Calculated properties

SiH2CH3* on Si-terminated tetragonal MoSi2(112) with Br* preadsorbed at 6.5 nm⁻², surface cell area 1.24 nm²
functional: rev-vdW-DF2
remark: this method missed its lab check on clean surfaces; the surface itself rearranges; the layer rearranges into a higher form than its reference, and a lower one may exist; the layer has a lower arrangement that the search missed
formation energy (against CH4(g), SiH4(g) and H2(g)): 0.10 eV
change in adsorption energy from the clean surface (positive if weaker): 0.73 eV

polar orthorhombic (Pca21) ZrO2 with Al on 12.5% of the cation sites and compensating vacancies on 3.12% of the O sites, with the dopants clustered on neighbouring sites, stress-free, Zr28Al4O62 cell, uniform polarization reversal with oxygen crossing the cation planes, through Pbcm
functional: r²SCAN+rVV10
remark: not checked against measurements
switching barrier: 132.3 meV per formula unit
energy of the reversed state relative to the start, with the dopants left in place: 5.7 meV per formula unit
spontaneous polarization (half the charge switched along c): 82.1 μC/cm²

gas-phase dissociation Sn(Me-amd)2 → Sn(Me-amd) + Me-amd, Me-amd: N,N'-dimethylacetamidinato
functional: PBE0-D3(BJ)//ωB97X-D3(BJ)
remark: not checked against measurements
bond dissociation energy at 0 K: 2.97 eV

InGaZnO4 in P2/m, Re on Ga's site, Ga and Zn ordered in rows, charge +2, spin 1, about Cs symmetry, nucleus: Zn with 4 O at 1.93 to 2.07 Å, 3.29 Å from the atom with the most spin, mean of 2 alike
functional: PBEsol on HSE06 geometries
remark: the isotropic part lacks core polarization
isotropic ⁶⁷Zn hyperfine coupling a: 8.77 MHz
axial ⁶⁷Zn hyperfine coupling b (A∥ = a + 2b): 0.27 MHz

H2O2* → OOH* + H* on Mo(110) already carrying 1.7 × 10¹⁴ C6H6/cm², surface cell area 1.75 nm²
functional: r²SCAN+rVV10//rev-vdW-DF2
remark: the same calculation in rev-vdW-DF2 missed its lab check on clean surfaces' barriers; only an estimate, as no saddle converged; a reactant or product has no intact minimum; the clean surface's cell may differ in width; the clean surface's value is doubtful
energy of the transition state less that on the clean surface, both relative to the gas: 0.17 eV

amorphous MgSiO3, reaction Si-O + H2 → Si-H + H-O of one molecule with one Si-O bond, lowest found in a search over such bonds
functional: PBE0-D3(BJ) on r²SCAN+rVV10 geometries
remark: barely checked against measurements; a learned potential made the glass; probably about 0.2 eV too low, to judge by coupled cluster on molecules; the search is unsure in glasses with a metal
transition-state energy (relative to the free gas and the empty glass): 1.51 eV

OH-terminated amorphous HfO2 (6.7 OH nm⁻²), band of the Hf-O stretch of O bonded to Hf and Mo (mixed with the Mo-O stretch of OH bonded to Hf and Mo; Hf-O stretch of OH bonded to Hf and Mo; the higher in wavenumber of 2 such; one mode per cell) at the reacting site after the step O-H* + MoO2Cl2 → O-MoO2Cl* + HCl, cell area 1.2 nm²
functional: DFT-PBEsol
remark: not checked against measurements; one small patch, and a learned potential made the glass; the product may have lower forms; rough, from few k-points
infrared intensity (per cell, summed over both in-plane directions): 210 km/mol

cleavage of CHCHCHCHCCHCH* into CHCHCCHCCHCH* and H* on Al/Cu-terminated η2-CuAl(001) (setting with b shortest and a longest)
functional: harmonic transition-state theory on optB88-vdW//rev-vdW-DF2
remark: the same calculation in rev-vdW-DF2 missed its lab check on barriers
log10 of the forward rate constant in s⁻¹ (200 °C): 4.3
log10 of the forward rate constant in s⁻¹ (300 °C): 5.9
log10 of the forward rate constant in s⁻¹ (400 °C): 7.1
log10 of the backward rate constant in s⁻¹ (300 °C, per site at unit coverages): 3.3

rearranged amorphous SiO2 with F, one impact of a neutral 25 eV Xe atom, perpendicular incidence, target point 0.1 Å from the highest Si, line 0.89 Å from F lying 0.8 Å above the top and 0.10 Å from Si lying 0.4 Å below the top, substrate at 0 K, snapshot at the projectile's force maximum
functional: r²SCAN molecular dynamics
remark: the total energy wasn't well conserved; one trajectory, not a mean; a learned potential made the glass
kinetic energy of the projectile: 6.74 eV

gas-phase protolysis WH2Cp2 + CH3C(O)OH → WH2(CH3C(O)O)Cp + CpH
functional: PW6B95-D3(BJ)//ωB97X-D3(BJ)
remark: the same calculation in ωB97M-V missed its lab check on transition metals' reaction enthalpies
reaction enthalpy at 298 K: 140.9 kJ/mol

F-terminated Si(100)-(2×1) (one F per dimer atom), one impact of a neutral 25 eV Cl atom, perpendicular incidence, path 1.31 Å from one Si lying 2.5 Å below the top and 0.63 Å from a second Si lying 3.9 Å below the top, slab temperature 0 K, depths referenced to the highest host atom, positive downward
functional: r²SCAN molecular dynamics
remark: one trajectory, not a mean
distance from the projectile to its nearest atom (at 0.8 fs): 3.23 Å
distance from the projectile to its nearest atom (at 6.2 fs): 2.78 Å
distance from the projectile to its nearest atom (at 11.6 fs): 2.41 Å
distance from the projectile to its nearest atom (at 17 fs): 2.18 Å
distance from the projectile to its nearest atom (at 22.4 fs): 2.15 Å
distance from the projectile to its nearest atom (at 27.9 fs): 2.34 Å

W at the Σ11 (332)[1-10] STGB in fcc Cu, solute coverage of 0.83 nm⁻²
functional: DFT (r2SCAN)
remark: this method missed its lab check
segregation energy from its most stable site in bulk Cu (negative if bound) (most stable site): -0.21 eV

clean silver (111) surface, ordered monolayer of the phosphonic acid C7H9O3P (R-PO(OH)2 → RPO3H* + ½ H2, R = benzyl), 3.97 × 10¹⁴ molecules/cm², 2 per cell
functional: BEEF-vdW on rev-vdW-DF2 geometries
remark: not checked against measurements
reaction energy per molecule (from the uncoated surface and the gas, negative if favourable): -0.99 eV
work function of the uncoated surface: 4.67 eV

amorphous In-Zn oxide (In:Zn = 5:1), In atom (bonded to 6 O; 2.63 Å from the defect) at interstitial H (charge -1; as a hydroxyl; nearest metals In at 2.6 Å, In at 2.6 Å, In at 2.7 Å, Zn at 2.9 Å and In at 2.9 Å)
functional: DFT (r2SCAN)
remark: such values missed their lab check, which had only other elements; a learned potential made the glass; it may ionize in a larger cell; metals trap two of the electrons, and in HSE06 such forms are almost never as stable as charge +1; includes a lasting rearrangement of the glass
quadrupole coupling C_Q of ¹¹⁵In: 63 MHz
field-gradient asymmetry η: 0.35

H2O* + O* → 2 OH* reaction on rhodium (211) predosed to 7.5 O per nm², surface cell area 1.07 nm²
functional: rev-vdW-DF2
remark: this method missed its lab check on clean surfaces' barriers; the layer rearranges into a higher form than its reference, and a lower one may exist
activation barrier from the separately adsorbed reactants: 0.17 eV
reverse activation barrier from the separately adsorbed products: 0.89 eV
energy of the transition state less that on the clean surface, both relative to the gas: 1.20 eV

clean Si0.75Ge0.25(001)-2×1 slab, band of the antisymmetric deformation of SiH3 bonded to Si (2 modes per cell) at the reacting site after the step SiH4(g) → SiH3* + H* (at the two atoms of one dimer (bare Si and bare Si)), cell area 2.4 nm²
functional: r²SCAN+rVV10
remark: not checked against measurements; the product may have lower forms
infrared intensity (per cell, field normal to the surface): 4.4 km/mol

amorphous LaAlO3, reaction Al-O + H2 → Al-H + H-O of one molecule with one Al-O bond, at one 1.71 Å bond picked for a low product, with the attacked Al bonded to 4 O, and the leaving O to 1 Al and 2 La at angles of 128° and 130° to the bond
functional: r²SCAN+rVV10
remark: this method missed its lab check on reaction energies; a learned potential made the glass; other bonds change too; the search is unsure in glasses with a metal; the molecule splits at another bond first; the attacked bond doesn't fully break
reaction energy (from the free gas and the empty glass, negative if favourable): -0.04 eV

single Hf adatom at a square-microfacet (A-type) step on the Re(0001) surface
functional: transition-state theory on PBEsol with r²SCAN+rVV10's prefactor
remark: the same calculation in r2SCAN+rVV10 missed its lab check on barriers
rate per path of hopping along the step's foot (25 °C): 1.5e+08 s⁻¹
rate per path of hopping along the step's foot (100 °C): 9.8e+08 s⁻¹
rate per path of hopping along the step's foot (250 °C): 8.4e+09 s⁻¹
rate per path of hopping along the step's foot (400 °C): 2.7e+10 s⁻¹

bare tetragonal SrTiO3(001), TiO2-ended, ordered monolayer of the alcohol C4H10O (R-OH → RO* + H*, R = butyl, H* on a surface anion), 3.3 × 10¹⁴ molecules/cm², 1 per cell
functional: rev-vdW-DF2
remark: not checked against measurements
reaction energy per molecule (from the uncoated surface and the gas, negative if favourable): -1.73 eV
reaction energy per area (from the uncoated surface and the gas, negative if favourable): -5.7 eV/nm²

vanadium nitride (V2N) in #162, Ti dissolved, rich limits from the elemental reference phases or the onset of spontaneous vacancy formation, neglecting secondary compound phases
functional: optB86b-vdW on r²SCAN geometries
remark: not checked against measurements; this route is in doubt
equilibrium activation energy of diffusion as an interstitial, from its most stable site (V-rich): 6.53 eV
equilibrium activation energy of diffusion as an interstitial, from its most stable site (N-rich): 8.17 eV

β-Si3N4(0001) (NH2: 6.0/nm², NH: 6.0/nm²), reaction NH2* + aniline → NHPh* + NH3 (surface group's replacement), 1.50 nm² supercell
functional: transition-state theory on r²SCAN+rVV10
remark: not checked against measurements
log10 of the rate constant of crossing the barrier in s⁻¹ (from the adsorbed state, 100 °C): -16.1
log10 of the rate constant of crossing the barrier in s⁻¹ (from the adsorbed state, 200 °C): -10.1
log10 of the rate constant of crossing the barrier in s⁻¹ (from the adsorbed state, 300 °C): -6.2
log10 of the rate constant of crossing the barrier in s⁻¹ (from the adsorbed state, 400 °C): -3.4

bare wurtzite ZnO(10-10), ordered monolayer of the alcohol C12H26O (R-OH → RO* + H*, R = dodecyl, H* on a surface anion), 2.98 × 10¹⁴ molecules/cm², 1 per cell
functional: r²SCAN+rVV10 on rev-vdW-DF2 geometries
remark: this kind of calculation missed its lab check; such changes were mostly too negative
change in work function on coating (the step in the vacuum level, with no band bending): -0.72 eV

cubic Y2O3 in #206, O vacancy defect paired with Si replacing Y, charge -1, C1 symmetry, local vibrational mode: the highest of 2, an asymmetric O-Si-O stretch
functional: PBEsol at r²SCAN's lattice
remark: its lab check passed, but had no case like this
harmonic wavenumber: 680 cm-1

bare Ir(111), surface Ir atom (bonded to 9 Ir, and to Cl of the adsorbate; level with the adsorbate-free surface's top heavy atom; one of 6 alike) beside the adsorbed product of the step WCl4* → WCl3* + Cl* (earlier: WCl5 dissociates at its bond to Cl), coverage 0.98 per nm²
functional: r²SCAN ΔSCF on r²SCAN+rVV10 geometries
remark: its lab check passed, but had no case like this; the product may have lower forms
core-level Ir 4f7/2 binding energy (from the Fermi level, calibrated to one measured line): 60.46 eV
core-level Ir 4f7/2 binding-energy shift (relative to the substrate's own line): -0.35 eV
initial-state part of the Ir 4f7/2 shift (relative to the substrate's own line): -0.35 eV
final-state (screening) part of the Ir 4f7/2 shift (relative to the substrate's own line): 0.00 eV